monoclinic HfO₂, indium dopant on a hafnium site next to a lanthanum dopant on a hafnium site, -1 charge state, S = 1/2, symmetry close to C1 by DFT-HSE06 (remark: this charge is never the stable one) => integrated spin density summed over all Hf sites -0.02 electrons, integrated spin density summed over all In sites -0.01 electrons, integrated spin density summed over all La sites 0.02 electrons, integrated spin density summed over all O sites 1.00 electrons